DFT results

Calculations on rock-salt SnTe [Fm-3m] with r²SCANh yield a calculated electronic band gap of 0.40 eV. In experiments on it, the band gap is 0.18 eV (NaCl type, at L).